Simulation summary

r2SCAN meta-GGA gives NdMg$_2$Ni (space group Cmcm) a bulk elastic modulus of 57 GPa.
r2SCAN+rVV10 gives Cu$_7$Sn$_6$Bi$_3$ (space group R$\bar{3}$m) a bulk elastic modulus of 83 GPa.
r2SCAN+rVV10 predicts that Rb2Hg2PdI8 (space group C2/m) has a bulk elastic modulus of 13 GPa.
r2SCAN meta-GGA predicts that Pd5Pt4Bi (space group I4/mmm) has a bulk elastic modulus of 189 GPa.
r2SCAN meta-GGA predicts that LaPaB$_4$C$_2$ (space group R$\bar{3}$m) has a bulk elastic modulus of 173 GPa.
r2SCAN meta-GGA gives Ca$_4$Ga$_7$AlO$_{16}$ (space group Pm) a bulk elastic modulus of 192 GPa.
r2SCAN meta-GGA gives Y2O2S (space group Immm) a bulk elastic modulus of 103 GPa.
r2SCAN meta-GGA predicts that Sc$_2$GaSi$_2$ (space group P4/mbm) has a bulk elastic modulus of 99 GPa.
r2SCAN+rVV10 predicts that SrBiTiO$_3$F$_3$ (space group Pc) has a bulk elastic modulus of 73 GPa.
r2SCAN meta-GGA predicts that Na$_3$Li$_4$SrAg$_2$Mg$_2$Te$_8$ (space group C2/m) has a bulk elastic modulus of 29 GPa.
r2SCAN meta-GGA predicts that MoGa$_2$ (space group Fddd) has a bulk elastic modulus of 161 GPa.
r2SCAN meta-GGA gives K$_2$NiO$_2$ (space group I4/mmm) a bulk elastic modulus of 34 GPa.
r2SCAN meta-GGA gives LiHf$_2$ZrRu$_2$Ir$_3$Al$_2$Si (space group Imm2) a bulk elastic modulus of 204 GPa.
r2SCAN+rVV10 predicts that CsPaS3 (space group Pm-3m) has a bulk elastic modulus of 70 GPa.
r2SCAN meta-GGA gives V3GaSi5 (space group P3121) a bulk elastic modulus of 179 GPa.
r2SCAN meta-GGA gives Re2BC (space group P-3m1) a bulk elastic modulus of 403 GPa.
r2SCAN+rVV10 predicts that AcSiSe3 (space group P21/c) has a bulk elastic modulus of 44 GPa.
DFT-LDA gives ThCu$_4$Zn (space group F$\bar{4}$3m) a bulk elastic modulus of 141 GPa.
r2SCAN meta-GGA gives Li$_5$Au$_6$Al (space group P2/m) a bulk elastic modulus of 74 GPa.
r2SCAN meta-GGA gives LuScMg$_4$Rh$_4$ (space group Cmmm) a bulk elastic modulus of 89 GPa.
r2SCAN meta-GGA predicts that Zr3Os3SiP2 (space group P-62m) has a bulk elastic modulus of 241 GPa.
r2SCAN meta-GGA predicts that Al3O3(PO4) (space group R3m) has a bulk elastic modulus of 188 GPa.
r2SCAN+rVV10 gives Rb6In2NHS5 (space group P1) a bulk elastic modulus of 22 GPa.
r2SCAN+rVV10 gives Pr$_3$Tb$_3$Al$_2$Br$_6$ (space group Fmmm) a bulk elastic modulus of 52 GPa.